Relaxed structures from a DFT study of these cases:
- solid Al(C9H15O2)3 (C9H15O2 has SMILES CCCCC(C(C)=O)=C(C)[O-]); molecular crystal, hypothetical packing copied from the Co analogue
- gaseous Al(C9H15O2)3 (C9H15O2 has SMILES CCCCC(C(C)=O)=C(C)[O-]); hypothetical packing copied from the Co analogue

They can include metastable forms, forms that only their symmetry keeps from distorting, and reference structures, such as a clean host or a free molecule. Many lattices were held, and may come from another functional.

The crystal (Al(C9H15O2)3), relaxed in rev-vdW-DF2 with the lattice free:
{"group": "P-1", "cell": {"a": 7.78, "b": 11.76, "c": 15.247, "alpha": 82.78, "beta": 77.11, "gamma": 79.72}, "sites": [["Al", "2i", 0.3385, 0.0215, 0.2516], ["C", "2i", 0.0054, 0.8623, 0.7774], ["C", "2i", 0.0242, 0.2905, 0.5266], ["C", "2i", 0.0358, 0.506, 0.7951], ["C", "2i", 0.0534, 0.1596, 0.1284], ["C", "2i", 0.0667, 0.6403, 0.547], ["C", "2i", 0.0711, 0.7703, 0.929], ["C", "2i", 0.1077, 0.4589, 0.1226], ["C", "2i", 0.1264, 0.1311, 0.7671], ["C", "2i", 0.1696, 0.3993, 0.8157], ["C", "2i", 0.1877, 0.842, 0.9616], ["C", "2i", 0.1926, 0.8175, 0.7311], ["C", "2i", 0.2265, 0.1107, 0.0851], ["C", "2i", 0.2291, 0.2615, 0.4965], ["C", "2i", 0.2612, 0.0065, 0.5335], ["C", "2i", 0.2703, 0.6171, 0.5191], ["C", "2i", 0.2821, 0.124, 0.9838], ["C", "2i", 0.2841, 0.348, 0.7297], ["C", "2i", 0.2879, 0.184, 0.4194], ["C", "2i", 0.2915, 0.0625, 0.4381], ["C", "2i", 0.2995, 0.7707, 0.0261], ["C", "2i", 0.3231, 0.1291, 0.76], ["C", "2i", 0.344, 0.6623, 0.2547], ["C", "2i", 0.3443, 0.2313, 0.3296], ["C", "2i", 0.373, 0.3565, 0.3093], ["C", "2i", 0.3999, 0.2319, 0.7443], ["C", "2i", 0.4185, 0.773, 0.2525], ["C", "2i", 0.4434, 0.6779, 0.9803], ["H", "2i", 0.0073, 0.6599, 0.4131], ["H", "2i", 0.0073, 0.2743, 0.0115], ["H", "2i", 0.0161, 0.5564, 0.5661], ["H", "2i", 0.0277, 0.6879, 0.6083], ["H", "2i", 0.0289, 0.5127, 0.2581], ["H", "2i", 0.0333, 0.7905, 0.4513], ["H", "2i", 0.0452, 0.2163, 0.7777], ["H", "2i", 0.0477, 0.4481, 0.0657], ["H", "2i", 0.0778, 0.068, 0.8228], ["H", "2i", 0.0964, 0.3325, 0.8577], ["H", "2i", 0.1003, 0.915, 0.9962], ["H", "2i", 0.1023, 0.1023, 0.7054], ["H", "2i", 0.1075, 0.5794, 0.7653], ["H", "2i", 0.1176, 0.0177, 0.5652], ["H", "2i", 0.1576, 0.7, 0.8914], ["H", "2i", 0.1747, 0.1134, 0.9508], ["H", "2i", 0.192, 0.3764, 0.1378], ["H", "2i", 0.1939, 0.3392, 0.6852], ["H", "2i", 0.1948, 0.5259, 0.0994], ["H", "2i", 0.195, 0.8096, 0.6598], ["H", "2i", 0.2096, 0.7298, 0.0834], ["H", "2i", 0.2099, 0.6839, 0.2397], ["H", "2i", 0.2469, 0.416, 0.3275], ["H", "2i", 0.2475, 0.7339, 0.7628], ["H", "2i", 0.2561, 0.4214, 0.8578], ["H", "2i", 0.2762, 0.8815, 0.903], ["H", "2i", 0.2814, 0.8798, 0.7345], ["H", "2i", 0.2837, 0.3436, 0.4774], ["H", "2i", 0.2856, 0.2205, 0.5553], ["H", "2i", 0.3098, 0.9131, 0.5312], ["H", "2i", 0.3146, 0.2121, 0.9612], ["H", "2i", 0.3147, 0.5603, 0.4634], ["H", "2i", 0.3257, 0.6985, 0.4961], ["H", "2i", 0.3303, 0.042, 0.577], ["H", "2i", 0.3309, 0.5733, 0.5758], ["H", "2i", 0.3341, 0.6148, 0.3222], ["H", "2i", 0.3617, 0.8298, 0.0558], ["H", "2i", 0.3675, 0.4119, 0.6915], ["H", "2i", 0.3856, 0.6109, 0.957], ["H", "2i", 0.4008, 0.0608, 0.9606], ["H", "2i", 0.427, 0.3725, 0.2366], ["H", "2i", 0.4293, 0.6037, 0.2059], ["H", "2i", 0.4664, 0.3765, 0.3479], ["H", "2i", 0.4701, 0.3676, 0.9737], ["H", "2i", 0.4714, 0.2822, 0.0792], ["O", "2i", 0.0906, 0.0743, 0.2751], ["O", "2i", 0.3065, 0.867, 0.2465], ["O", "2i", 0.3255, 0.9904, 0.3772], ["O", "2i", 0.3469, 0.0537, 0.1268], ["O", "2i", 0.3808, 0.1736, 0.2595], ["O", "2i", 0.4121, 0.0266, 0.771]]}

A free molecule (1 Al, 27 C, 45 H and 6 O atoms), relaxed in rev-vdW-DF2:
79
pbc="F F F"
H 3.816 -0.889 -2.335
H 2.95 -0.006 -3.607
H 2.379 -1.629 -3.09
H 0.535 3.489 0.812
H 1.434 3.919 -0.681
H 2.316 3.361 0.75
H 3.42 -1.524 2.491
H 2.806 -1.488 4.176
H 3.36 0.009 3.408
H -2.02 1.273 4.15
H -2.045 -0.379 4.787
H -2.994 0.026 3.318
H -4.519 -0.072 -1.123
H -4.176 -0.919 -2.644
H -3.323 0.613 -2.253
H -0.738 -4.944 0.361
H -2.2 -5.151 -0.662
H -2.367 -4.713 1.049
H 3.415 5.542 -2.715
H 4.726 4.556 -2.03
H 5.002 5.486 -3.514
H 1.094 4.433 3.49
H 2.871 4.435 3.408
H 2.052 4.487 4.986
H -5.179 -4.452 -4.995
H -6.258 -5.737 -4.404
H -4.493 -5.938 -4.303
H 3.535 2.837 -1.146
H 4.043 1.496 -2.149
H -0.066 0.126 5.526
H 1.656 0.021 5.212
H -4.191 -3.945 -0.363
H -4.87 -2.485 -1.046
H 4.646 3.045 -4.056
H 3.407 4.071 -4.782
H 1.966 2.118 3.004
H 2.942 2.166 4.483
H -6.157 -3.858 -2.735
H -5.477 -5.334 -2.048
H 1.836 3.506 -2.887
H 2.3 2.121 -3.868
H 0.88 2.325 5.87
H -0.116 2.402 4.41
H -3.156 -4.517 -2.595
H -3.833 -3.046 -3.283
O 1.054 -0.908 -1.205
O 0.305 1.136 0.329
O 1.313 -1.092 1.435
O -1.238 -0.482 1.76
O -1.578 -0.323 -0.864
O -0.544 -2.541 0.171
C 1.928 -0.095 -1.678
C 1.24 1.787 -0.266
C 1.461 -0.706 2.652
C -0.901 -0.145 2.953
C -2.606 -1.05 -1.127
C -1.653 -3.093 -0.17
C 2.098 1.242 -1.249
C 0.429 -0.138 3.439
C -2.732 -2.414 -0.782
C 2.815 -0.682 -2.751
C 1.386 3.226 0.172
C 2.842 -0.944 3.22
C -2.058 0.211 3.857
C -3.72 -0.323 -1.842
C -1.745 -4.566 0.149
C 4.26 4.882 -2.972
C 2.008 4.053 3.974
C -5.313 -5.208 -4.205
C 3.164 2.11 -1.884
C 0.716 0.433 4.812
C -4.004 -3.165 -1.121
C 3.786 3.697 -3.816
C 1.999 2.526 4.03
C -5.309 -4.562 -2.821
C 2.693 2.857 -3.145
C 0.815 1.973 4.823
C -4.01 -3.819 -2.512
Al -0.115 -0.712 0.253

A free molecule (1 Al, 27 C, 45 H and 6 O atoms), relaxed in rev-vdW-DF2:
79
pbc="F F F"
H 1.023 -3.297 1.057
H 1.775 -4.236 -0.274
H 0.02 -3.994 -0.247
H 2.557 0.011 -4.505
H 1.43 -1.318 -4.913
H 3.077 -1.701 -4.386
H 4.702 0.872 1.623
H 4.005 2.024 2.794
H 5.079 2.626 1.521
H 1.946 5.5 -1.062
H 0.436 5.26 -0.163
H 0.556 4.68 -1.848
H -2.468 -0.149 -2.856
H -3.665 0.578 -1.741
H -3.335 -1.158 -1.656
H -1.432 -0.106 3.392
H -2.233 1.433 3.026
H -0.464 1.396 3.322
H -2.896 -2.727 -3.991
H -2.819 -4.496 -4.143
H -3.577 -3.761 -2.712
H 0.251 3.602 4.63
H -1.062 4.66 4.064
H 0.399 5.365 4.795
H -3.292 -4.554 2.318
H -1.558 -4.582 2.716
H -2.083 -4.52 1.017
H 1.946 -3.515 -3.777
H 1.291 -4.348 -2.38
H 4.008 4.489 1.62
H 2.687 5.426 0.945
H -3.487 -0.084 2.07
H -4.127 -0.119 0.437
H -1.276 -4.597 -2.142
H -1.352 -2.833 -1.99
H 0.293 3.827 2.115
H 0.439 5.588 2.272
H -2.516 -2.282 3.101
H -1.29 -2.25 1.822
H -0.225 -4.378 -4.395
H -0.369 -2.616 -4.304
H 2.63 5.318 3.444
H 2.458 3.559 3.376
H -3.124 -2.415 0.097
H -4.332 -2.344 1.387
O 1.118 -1.163 -0.036
O 1.861 0.141 -2.208
O 2.708 0.941 0.279
O 1.062 2.458 -1.096
O -0.63 0.426 -1.412
O 0.154 1.044 1.033
C 1.143 -2.216 -0.775
C 1.777 -0.999 -2.797
C 3.101 2.034 0.833
C 1.57 3.443 -0.443
C -1.748 0.111 -0.865
C -1.011 0.643 1.405
C 1.346 -2.196 -2.174
C 2.512 3.3 0.603
C -1.977 0.088 0.533
C 0.985 -3.515 -0.017
C 2.238 -1.002 -4.236
C 4.297 1.884 1.741
C 1.108 4.804 -0.909
C -2.869 -0.179 -1.836
C -1.307 0.857 2.872
C -2.745 -3.662 -3.427
C 0.033 4.562 4.135
C -2.306 -4.152 2.033
C 1.163 -3.449 -3.005
C 2.917 4.48 1.46
C -3.284 -0.469 1.058
C -1.39 -3.661 -2.721
C 0.696 4.629 2.759
C -2.298 -2.625 2.072
C -0.216 -3.524 -3.692
C 2.217 4.492 2.835
C -3.315 -2.011 1.109
Al 1.065 0.65 -0.585
